First-principles data

* Fe8Zn3CaO16 (No. 5), (10-1) surface: r2SCAN+U surface energy γ 1.1 J/m2
* Be2ZnS3 (No. 136): r2SCAN+rVV10 mean atomic volume 17 Å3/atom
* TiZn3O5 (No. 51): DFT-r2SCAN mean atomic volume 11 Å3/atom
* P4S10 (R3): r2SCAN+D4 magnetic moment per atom 0.0 μB/atom
* AuAlWO6 (P21/c): DFT-r2SCAN mean atomic volume 12 Å3/atom
* YBiCoO6 (No. 2): r2SCAN+U+rVV10 calculated band gap 0.7 eV
* AlTa3N6 (R3): DFT-r2SCAN volumetric mass density 9.83 g/cc, energy relative to competing phases 164 meV/atom, E_coh 6.80 eV per atom
* GaCoFe (No. 164): DFT-r2SCAN bulk modulus B 156 GPa
* MoMn2F7 (No. 20): DFT-HSE06 magnetic moment per atom 0.0 μB/atom
* SrBr2F8 (I-4): r2SCAN+rVV10 magnetic moment per atom 0.0 μB/atom
* MnSb2Se5 (No. 9): r2SCAN+rVV10 formation energy from the elements -0.4 eV per atom
* NbScO3 (No. 1): DFT-r2SCAN mean atomic volume 12 Å3/atom